| compound | symmetry | method | magnetic moment per atom [μ_B/atom] |
|---|---|---|---|
| K₂Hf(BO₃)₂ | No. 11 | r²SCAN | 0.00 |